DFT (PBEsol) run on GeSi3C (Cm), (0 1 0) surface, d_slab = 7.1 Å finished: conduction band minimum below the vacuum level = 4.82 eV